{"compound": "polar o-phase (Pca21) Hf0.5Zr0.5O2 (100) film with 6 layers of metal ions and vacuum on both sides", "system": "polarized along c, alternating planes of hafnium and zirconium, 1 oxygen per 26 Å² of each face exchanged for 2 fluorine apiece", "method": "r2SCAN+rVV10", "remark": "not checked against measurements", "mean metal–ligand bond distance ⟨d⟩ in metal layer 1 numbered from the positive polar face [angstrom]": 2.087, "mean metal–ligand bond distance ⟨d⟩ in metal layer 2 numbered from the positive polar face [angstrom]": 2.134, "mean metal–ligand bond distance ⟨d⟩ in metal layer 3 numbered from the positive polar face [angstrom]": 2.137, "mean metal–ligand bond distance ⟨d⟩ in metal layer 4 numbered from the positive polar face [angstrom]": 2.137, "mean metal–ligand bond distance ⟨d⟩ in metal layer 5 numbered from the positive polar face [angstrom]": 2.134, "mean metal–ligand bond distance ⟨d⟩ in metal layer 6 numbered from the positive polar face [angstrom]": 2.085}
{"compound": "a free-standing (-101) film of 7 cation layers cut from monoclinic (P21/c) ZrO2", "system": "bare", "method": "r2SCAN+rVV10", "remark": "not checked against measurements", "mean bond length in cation plane 1 from each surface, averaged over both sides [angstrom]": 2.044, "mean bond length in cation plane 2 from each surface, averaged over both sides [angstrom]": 2.140, "mean bond length in cation plane 3 from each surface, averaged over both sides [angstrom]": 2.163, "mean bond length in cation plane 4 from each surface, averaged over both sides [angstrom]": 2.141}
{"compound": "a free-standing (001) film of 6 cation layers cut from polar orthorhombic (Pca21) HfO2", "system": "polar axis c, at +1.5% biaxial strain, bare, faces named by its polarization as cut", "method": "r2SCAN+rVV10", "remark": "not checked against measurements; the film left that phase as it relaxed, and what it became depends on the search", "mean metal–ligand bond distance ⟨d⟩ in metal layer 1 numbered from the positive polar face [angstrom]": 2.060, "mean metal–ligand bond distance ⟨d⟩ in metal layer 2 numbered from the positive polar face [angstrom]": 2.123, "mean metal–ligand bond distance ⟨d⟩ in metal layer 3 numbered from the positive polar face [angstrom]": 2.131, "mean metal–ligand bond distance ⟨d⟩ in metal layer 4 numbered from the positive polar face [angstrom]": 2.131, "mean metal–ligand bond distance ⟨d⟩ in metal layer 5 numbered from the positive polar face [angstrom]": 2.123, "mean metal–ligand bond distance ⟨d⟩ in metal layer 6 numbered from the positive polar face [angstrom]": 2.060}